Simulation summary

At the HSE06 level, substitutional Zn on the Ga site in cubic Sc6Ga2N (Fm-3m) (1 in every 8 substituted) shows a N(E) within ~0.4 eV of EF of 0.683 states/eV per atom.